Computed values

monoclinic Y$_{3}$Ag$_{2}$Al$_{4}$ (space group C2/m, monoclinic) / r2SCAN / electrons per atom (filled shells, Y 4d) 2.1 / band centre from the Fermi level (filled shells, Y 4d) -2.16 eV / electrons per atom (filled shells, Ag 4d) 9.7 / band centre from the Fermi level (filled shells, Ag 4d) -5.46 eV / electrons per atom (filled shells, Al 3p) 2.4 / band centre from the Fermi level (filled shells, Al 3p) -2.47 eV